Simulation summary

dissociation of adsorbed CH3CHCH2 into CH3CCH2* and H* on Al-terminated Ni2Al3(10-11)
functional: RPBE//rev-vdW-DF2
remark: not checked against measurements
reaction energy E_rxn, non-interacting separate adsorbates: 0.64 eV

otherwise clean Si(001)-2×1, with its top layer of Ge, reaction SiHCl2* → SiHCl* + Cl* (decomposition of an adsorbed fragment; the group's Cl moves to a surface Ge atom that is three or more bonds from its site, and its Si atom bonds to a surface Ge atom that is two bonds from its site) at the two atoms of one dimer (Ge-SiHCl2 and Ge-H), 2.36 nm² cell
functional: r2SCAN+rVV10
remark: not checked against measurements; the reference surface relaxed to a lower form
energy change of the reaction: 0.36 eV
reaction energy into the product at the optimal site identified: -0.03 eV

dissociation step Mo(NH2)(CO)5(ad) → Mo(NH2)(CO)4(ad) + CO(ad) on β-Mo2N(001) with mixed Mo/N termination
functional: RPBE//rev-vdW-DF2
remark: this method puts whole depositions too far uphill; a ligand is bound by another atom than usual
reaction energy E_rxn, non-interacting separate adsorbates: -1.57 eV

loss of one H atom from adsorbed CHCCHCHCHC to the Al/Ru-terminated RuAl(110) surface, leaving CCHCHCHCC* and H*
functional: r2SCAN+rVV10//rev-vdW-DF2
remark: not checked against measurements; the slab's lower magnetic state isn't used
reaction energy E_rxn, non-interacting separate adsorbates: 0.22 eV